Simulation summary

Sn5Ge8C in Cm, Ge_{Sn}⁰ defect (site 1 of 5), 42-atom simulation cell
functional: DFT (r2SCAN)
average outward relaxation of the first-neighbor shell around the defect: -0.162 angstrom
largest atomic shift in the host crystal: 0.169 angstrom